Calculated properties

- Cu2O(100) with a bridging-OH density of 5.6 nm⁻² (copper native-oxide model), holding the O-MoO2Br* left when MoO2Br2 reacts with O-H* and releases HBr, H2 adsorbed, 1.43 nm² cell: r2SCAN+rVV10 nearest-neighbour distance from the molecule's H to surface Cu 3.04 Å, net charge of the adsorbed molecule by Bader charge analysis -0.01 e